D022 NbAl$_{3}$ (-2.4% biaxial strain in the (110) plane) was studied in MACE-MPA-0 (machine-learned potential), where its energy difference ΔE with respect to the unstrained lattice equals 25.10 meV/atom and its direction-averaged in-plane stress σ$_{ip}$ (positive for tension) equals -11.46 GPa.